Calculated properties

crystal  space group  expt.  functional  enthalpy of formation [eV per atom]
Nb6PtCu  Pm-3  -  PBEsol  -0.2
cubic N1 Ni2 Zr4  Fd-3m, cubic  -  r2SCAN  -0.8
RuZn16Sn15As24N8  P1  -  r2SCAN  -0.1
monoclinic F32 Ni4 Sb1 Y7  Cm, monoclinic  -  r²SCAN+U  -3.7
monoclinic Cr1 O32 Y15  Cm, monoclinic  -  r2SCAN  -3.1
SrAl2O4  C2  SrAl2O4 (P21): formation enthalpy = -2340.5 kJ/mol (298 K)  r²SCAN+rVV10  -3.4
orthorhombic C3 Ti2 V1  Pnma, orthorhombic  -  r2SCAN  -0.8
monoclinic lithium indium tungstate  C2/c, monoclinic  -  r2SCAN  -2.3
rhombohedral S4 Sb2 Sr3 Te2  R-3m, rhombohedral  -  r²SCAN+rVV10  -1.4
trigonal Ag1 Sc1 Se2  P-3m1, trigonal  -  r²SCAN+rVV10  -1.3
triclinic Mn8 O30 Sr13  P-1, triclinic  -  r²SCAN+U  -2.6
cubic In26 N27 Pd1  F-43m, cubic  -  HSE06  0.2
tetragonal Ga1 Nb3  P42/n, tetragonal  -  r²SCAN+rVV10  -0.2
monoclinic ordered ZnGe0.5Si0.5N2  P21, monoclinic  -  r²SCAN+rVV10  -0.7
orthorhombic Bi1 Sc1 Se1  Pnma, orthorhombic  -  r2SCAN  -1.1
Mg8In8OSe16S3  P-3m1  -  HSE06+D3  -1.0